First-principles data

[DFT (r2SCAN)] Ba5Sr4 (I4/mmm), (101) surface, ending in BaSr2 over Ba2Sr and, on the other side, ending in Ba2Sr over Ba2Sr: surface energy averaged over both terminations = 0.35 J m⁻², mean direction-averaged surface stress (tensile positive) = 0.3 N/m
[r2SCAN+rVV10 with HSE06 band edges] Ag2InAlTe4 (I-4), Mg on In's site: E(-1/0) - E_VBM = 0.05 eV, E_CBM - E(-1/0) = 1.48 eV